Task: estimate the r²SCAN result for Mg3Ga6Al in Immm.
Answer: interband ε2 (3 eV) 13 and interband ε2 (5 eV) 2.3

Q: What does r²SCAN give for GaGePt2 in #59?
A: The interband ε2 (0.5 eV) is 28, the interband ε2 (0.75 eV) is 12, the interband ε2 (1 eV) is 9.5, the interband ε2 (1.25 eV) is 11, the interband ε2 (1.5 eV) is 15 and the interband ε2 (2 eV) is 12.

Q: What does r²SCAN give for GaSi3Sr2Zn4 in #115?
A: The interband ε2 (3 eV) is 24 and the interband ε2 (5 eV) is 6.9.

Q: What does r2SCAN+rVV10 give for CSe2Te3Y6 in #12?
A: The interband ε2 (0.5 eV) is 23, the interband ε2 (0.75 eV) is 8.0, the interband ε2 (1 eV) is 10, the interband ε2 (1.25 eV) is 8.3, the interband ε2 (1.5 eV) is 6.7 and the interband ε2 (2 eV) is 5.2.

Q: What does r²SCAN give for Cu5NiZn2 in #123?
A: The interband ε2 (0.5 eV) is 52, the interband ε2 (0.75 eV) is 22, the interband ε2 (1 eV) is 15, the interband ε2 (1.25 eV) is 18, the interband ε2 (1.5 eV) is 16 and the interband ε2 (2 eV) is 10.

Q: What does r²SCAN give for Ga3SrY in #63?
A: The interband ε2 (3 eV) is 11 and the interband ε2 (5 eV) is 7.6.

Task: estimate the r2SCAN+rVV10 result for Hg2STe in #122.
Answer: interband ε2 (3 eV) 7.1 and interband ε2 (5 eV) 9.5

Q: What does r²SCAN give for CaThRh4 in F-43m?
A: The interband ε2 (0.5 eV) is 92, the interband ε2 (0.75 eV) is 71, the interband ε2 (1 eV) is 64, the interband ε2 (1.25 eV) is 52, the interband ε2 (1.5 eV) is 39 and the interband ε2 (2 eV) is 20.

Q: What does r²SCAN give for AlCaY in #194?
A: The interband ε2 (3 eV) is 11 and the interband ε2 (5 eV) is 5.1.

Task: estimate the r²SCAN result for Mg5In in Cm.
Answer: interband ε2 (0.5 eV) 148, interband ε2 (0.75 eV) 150, interband ε2 (1 eV) 73, interband ε2 (1.25 eV) 43, interband ε2 (1.5 eV) 27 and interband ε2 (2 eV) 11

Task: estimate the r²SCAN result for AcRh2Sn in R-3m.
Answer: interband ε2 (0.5 eV) 71, interband ε2 (0.75 eV) 32, interband ε2 (1 eV) 31, interband ε2 (1.25 eV) 22, interband ε2 (1.5 eV) 17 and interband ε2 (2 eV) 19

Q: What does r²SCAN give for As2CaY2 in #127?
A: The interband ε2 (0.5 eV) is 19, the interband ε2 (0.75 eV) is 17, the interband ε2 (1 eV) is 16, the interband ε2 (1.25 eV) is 15, the interband ε2 (1.5 eV) is 8.7 and the interband ε2 (2 eV) is 11.

Task: estimate the r2SCAN+rVV10 result for Au4Bi2SbSn in #139.
Answer: interband ε2 (0.5 eV) 126, interband ε2 (0.75 eV) 50, interband ε2 (1 eV) 33, interband ε2 (1.25 eV) 32, interband ε2 (1.5 eV) 29 and interband ε2 (2 eV) 21

Task: estimate the r²SCAN result for CuGa2Zr2 in #12.
Answer: interband ε2 (0.5 eV) 41, interband ε2 (0.75 eV) 44, interband ε2 (1 eV) 35, interband ε2 (1.25 eV) 29, interband ε2 (1.5 eV) 22 and interband ε2 (2 eV) 15

Task: estimate the r²SCAN result for Rh2SiSr in #194.
Answer: interband ε2 (3 eV) 8.4 and interband ε2 (5 eV) 5.3

Q: What does r²SCAN give for Cu2Mg4Y3 in #12?
A: The interband ε2 (3 eV) is 8.3 and the interband ε2 (5 eV) is 5.1.

Task: estimate the r²SCAN result for Ni4P2Tb in #136.
Answer: interband ε2 (3 eV) 9.7 and interband ε2 (5 eV) 8.1

Task: estimate the r²SCAN result for CsPdH2 in Cmcm.
Answer: interband ε2 (3 eV) 2.3 and interband ε2 (5 eV) 1.5

Q: What does r²SCAN give for BaCa2Zn in #99?
A: The interband ε2 (0.5 eV) is 53, the interband ε2 (0.75 eV) is 46, the interband ε2 (1 eV) is 33, the interband ε2 (1.25 eV) is 26, the interband ε2 (1.5 eV) is 17 and the interband ε2 (2 eV) is 7.6.

Q: What does r²SCAN give for Nb5Rh4Zn in #123?
A: The interband ε2 (3 eV) is 20 and the interband ε2 (5 eV) is 14.

Task: estimate the r²SCAN result for AlY3 in #71.
Answer: interband ε2 (3 eV) 12 and interband ε2 (5 eV) 5.7

Task: estimate the r²SCAN result for NbPd2Au6 in C2/m.
Answer: interband ε2 (0.5 eV) 64, interband ε2 (0.75 eV) 40, interband ε2 (1 eV) 32, interband ε2 (1.25 eV) 28, interband ε2 (1.5 eV) 29 and interband ε2 (2 eV) 35

Task: estimate the r²SCAN result for Ti4C2SbS in P-6m2.
Answer: interband ε2 (3 eV) 11 and interband ε2 (5 eV) 12

Q: What does r²SCAN give for Mg3PtRh2Zn3 in #189?
A: The interband ε2 (0.5 eV) is 56, the interband ε2 (0.75 eV) is 45, the interband ε2 (1 eV) is 39, the interband ε2 (1.25 eV) is 22, the interband ε2 (1.5 eV) is 17 and the interband ε2 (2 eV) is 14.